{"formula": "calcium palladium oxide (CaPdO₂)", "sg": "P4/mmm", "xc": "r2SCAN with spin-orbit coupling", "E_inv (r2SCAN, negative for inverted bands) [eV]": 0.08}
{"formula": "lead mercury oxide (PbHgO₃)", "sg": "P6₃/mmc", "xc": "r2SCAN with spin-orbit coupling", "E_inv (r2SCAN, negative for inverted bands) [eV]": -0.64}
{"formula": "cadmium zinc oxide (CdZnO₂)", "sg": "I4̄2d", "xc": "r2SCAN with spin-orbit coupling", "E_inv (r2SCAN, negative for inverted bands) [eV]": 0.34}
{"formula": "potassium tantalum selenide (KTaSe₃)", "sg": "P6₃/mmc", "xc": "r2SCAN with spin-orbit coupling", "E_inv (r2SCAN, negative for inverted bands) [eV]": -0.60}
{"formula": "Ga₃P₂Se", "sg": "P3̄m1", "xc": "r2SCAN with spin-orbit coupling", "E_inv (r2SCAN, negative for inverted bands) [eV]": 0.52}
{"formula": "Fe₃NiP₁₀S₂", "sg": "P1̄", "xc": "r2SCAN with spin-orbit coupling", "E_inv (r2SCAN, negative for inverted bands) [eV]": -0.38}